{"compound": "Hf0.5Zr0.5O2 (polar orthorhombic Pca2₁) doped with Sr on 6.25% of the cation sublattice and charge-balanced by vacancies on 3.12% of O sites", "system": "(001) film, +2% biaxial strain, one Hf15Zr15Sr2O62 SQS, lowest-barrier unconstrained switching path found, 32 f.u.", "method": "GGA-PBEsol", "remark": "not checked against measurements; the path passes a structure below both polar states", "ferroelectric switching barrier [meV per formula unit]": 26.0}
{"compound": "Sn-alloyed polar Pca2₁ Hf0.5Zr0.5O2 with Sn on 6.25% of cation sites", "system": "(111) thin film, in-plane biaxial strain -2%, one Hf15Zr15Sn2O64 quasirandom supercell, homogeneous ferroelectric switching with the path passing through the tetragonal polymorph", "method": "r2SCAN meta-GGA", "remark": "not checked against measurements", "ferroelectric switching barrier [meV per formula unit]": 42.9, "energy difference between the reversed and initial states at fixed dopant positions [meV per formula unit]": -1.8, "spontaneous polarisation along c, taken as half the switched charge [μC cm⁻²]": 54.6}
{"compound": "HfO2 (polar orthorhombic Pca2₁) doped with Sr on 3.12% of the cation sublattice and charge-balanced by vacancies on 1.56% of O sites", "system": "biaxially strained (+2%) (001) film, single Hf31SrO63 SQS, coherent polarization reversal, O-crossing path through Pbcm (cation planes traversed)", "method": "r2SCAN meta-GGA", "remark": "not checked against measurements", "ferroelectric switching barrier [meV per formula unit]": 183.4, "energy difference between the reversed and initial states at fixed dopant positions [meV per formula unit]": 0.0, "spontaneous polarisation along c, taken as half the switched charge [μC cm⁻²]": 71.2}
{"compound": "Hf0.75Zr0.25O2 (polar orthorhombic Pca2₁) doped with Gd on 12.5% of the cation sublattice and charge-balanced by vacancies on 3.12% of O sites", "system": "0 GPa, one Hf21Zr7Gd4O62 quasirandom supercell, spatially uniform +P to −P switching, cross-plane oxygen motion through Pbcm", "method": "r2SCAN meta-GGA", "remark": "not checked against measurements", "ferroelectric switching barrier [meV per formula unit]": 180.0, "energy difference between the reversed and initial states at fixed dopant positions [meV per formula unit]": 25.1, "spontaneous polarisation along c, taken as half the switched charge [μC cm⁻²]": 69.9}
{"compound": "polar orthorhombic (Pca21) HfO2 with Y on 12.5% of the cation sites and Mo on 6.25% of the cation sites", "system": "stress-free, one quasi-random Hf26Y4Mo2O64 cell, uniform polarization reversal with oxygen crossing the cation planes, through Pbcm", "method": "r2SCAN meta-GGA", "remark": "not checked against measurements", "ferroelectric switching barrier [meV per formula unit]": 193.8, "energy difference between the reversed and initial states at fixed dopant positions [meV per formula unit]": 3.0, "spontaneous polarisation along c, taken as half the switched charge [μC cm⁻²]": 73.6}
{"compound": "ZrO2 (polar orthorhombic Pca2₁) doped with Tm on 6.25% of the cation sublattice and charge-balanced by vacancies on 1.56% of O sites", "system": "zero external stress, one special quasi-random Zr30Tm2O63 cell, domain-wall-free switching with interchange of the spacer and polar layers", "method": "r2SCAN meta-GGA", "remark": "not checked against measurements", "ferroelectric switching barrier [meV per formula unit]": 32.8, "energy difference between the reversed and initial states at fixed dopant positions [meV per formula unit]": 14.2, "spontaneous polarisation along c, taken as half the switched charge [μC cm⁻²]": 46.1}
{"compound": "wurtzite-type Zn0.67Mg0.33O with beryllium substituted on 4.17% of the cation sites", "system": "stress-free, one Zn30Mg16Be2O48 SQS, homogeneous ferroelectric reversal along the path through the layered-hexagonal nonpolar reference", "method": "r2SCAN+rVV10", "remark": "not checked against measurements", "ferroelectric switching barrier [meV per formula unit]": 60.9, "energy difference between the reversed and initial states at fixed dopant positions [meV per formula unit]": -1.1, "spontaneous polarisation along c, taken as half the switched charge [μC cm⁻²]": 83.5}
{"compound": "HfO2 (polar orthorhombic Pca2₁) doped with Gd on 6.25% of the cation sublattice and charge-balanced by vacancies on 1.56% of O sites", "system": "biaxially strained (-1%) (111) film, single Hf30Gd2O63 SQS, coherent polarization reversal, O-crossing path through Pbcm (cation planes traversed)", "method": "DFT-LDA", "remark": "not checked against measurements", "ferroelectric switching barrier [meV per formula unit]": 152.9, "energy difference between the reversed and initial states at fixed dopant positions [meV per formula unit]": 6.1, "spontaneous polarisation along c, taken as half the switched charge [μC cm⁻²]": 66.0}
{"compound": "HfO2 (polar orthorhombic Pca2₁) doped with Ba on 6.25% of the cation sublattice and charge-balanced by vacancies on 3.12% of O sites", "system": "biaxially strained (0%) (111) film, single Hf30Ba2O62 SQS, coherent polarization reversal, O-crossing path through Pbcm (cation planes traversed)", "method": "DFT-LDA", "remark": "not checked against measurements", "ferroelectric switching barrier [meV per formula unit]": 136.5, "energy difference between the reversed and initial states at fixed dopant positions [meV per formula unit]": 0.0, "spontaneous polarisation along c, taken as half the switched charge [μC cm⁻²]": 61.0}
{"compound": "Mg and Zr co-doped wurtzite Al0.75Sc0.25N (8.33% and 8.33% of cation sites, respectively)", "system": "0 GPa, one Al28Sc12Zr4Mg4N48 quasirandom supercell, lowest of the unconstrained ferroelectric switching paths found, 48 formula units", "method": "DFT-LDA", "remark": "not checked against measurements", "ferroelectric switching barrier [meV per formula unit]": 11.7}
{"compound": "Ca and Ti co-doped wurtzite AlN (16.7% and 16.7% of cation sites, respectively)", "system": "(0001)-oriented film at +2% epitaxial strain, biaxial, one Al32Ca8Ti8N48 special quasirandom structure, uniform switching through the hexagonal layered (h-BN-type) phase", "method": "GGA-PBEsol", "remark": "not checked against measurements", "ferroelectric switching barrier [meV per formula unit]": 173.1, "energy difference between the reversed and initial states at fixed dopant positions [meV per formula unit]": -5.5, "spontaneous polarisation along c, taken as half the switched charge [μC cm⁻²]": 106.6}
{"compound": "Hf0.75Zr0.25O2 (polar orthorhombic Pca2₁) doped with Sc on 6.25% of the cation sublattice and charge-balanced by vacancies on 1.56% of O sites", "system": "0 GPa, one Hf23Zr7Sc2O63 quasirandom supercell, spatially uniform +P to −P switching, tetragonal pathway", "method": "GGA-PBEsol", "remark": "not checked against measurements", "ferroelectric switching barrier [meV per formula unit]": 53.4, "energy difference between the reversed and initial states at fixed dopant positions [meV per formula unit]": 5.5, "spontaneous polarisation along c, taken as half the switched charge [μC cm⁻²]": 50.9}
{"compound": "Zn and Ti co-doped wurtzite AlN (8.33% and 8.33% of cation sites, respectively)", "system": "(0001) film, -3% biaxial strain, one Al40Zn4Ti4N48 SQS, lowest-barrier unconstrained switching path found, 48 f.u.", "method": "HSE06 on r2SCAN+rVV10 geometries", "remark": "not checked against measurements; may be too low", "ferroelectric switching barrier [meV per formula unit]": 86.1}
{"compound": "wurtzite-type ZnS with magnesium substituted on 50% of the cation sites", "system": "0 GPa, one Zn24Mg24S48 quasirandom supercell, lowest of the unconstrained ferroelectric switching paths found, 48 formula units", "method": "DFT-LDA", "remark": "not checked against measurements", "ferroelectric switching barrier [meV per formula unit]": 67.9}
{"compound": "Ce-alloyed polar Pca2₁ HfO2 with Ce on 12.5% of cation sites", "system": "(001) thin film, in-plane biaxial strain +2%, one Hf28Ce4O64 quasirandom supercell, homogeneous ferroelectric switching with the path passing through the tetragonal polymorph", "method": "HSE06 on r2SCAN+rVV10 geometries", "remark": "not checked against measurements; the tetragonal structure is distorted", "ferroelectric switching barrier [meV per formula unit]": 39.5}
{"compound": "Zn and Mo co-doped wurtzite AlN (25% and 8.33% of cation sites, respectively)", "system": "0 GPa, one Al32Zn12Mo4N48 quasirandom supercell, lowest of the unconstrained ferroelectric switching paths found, 48 formula units", "method": "GGA-PBEsol", "remark": "not checked against measurements; an electronic state is unsure; a structure has almost no gap, so the k-mesh may be too coarse", "ferroelectric switching barrier [meV per formula unit]": 84.5}